Simulation summary

Within r2SCAN+rVV10, rhombohedral TlRh3B2 in R3m, #160 is found to have a density of 11.16 g cm⁻³, an energy relative to the most stable decomposition products of 25 meV/atom, a crystal binding energy relative to isolated atoms of 5.70 eV/atom and a density of states at the Fermi level of 0.50 per eV per atom.